Calculated properties

Compound	Space group	System	Functional	Remark	Smallest-magnitude principal value of the ¹⁷⁷Hf hyperfine tensor [MHz]	Intermediate-magnitude principal value of the ¹⁷⁷Hf hyperfine tensor [MHz]	Hafnium-177 hyperfine interaction tensor eigenvalue farthest from zero [MHz]
polar orthorhombic HfO2	Pca2_1	Al–N complex (Al_Hf–N_O), charge +3, spin 1/2, on the O site with 3 Hf at a mean 2.10 Å, about C1 symmetry, nucleus: Hf with 7 O at 2.06 to 2.29 Å, 3.08 Å from the atom with the most spin	HSE06 hybrid DFT	the electron may be partly the host's own; the isotropic part lacks core polarization	17.5	17.7	26.1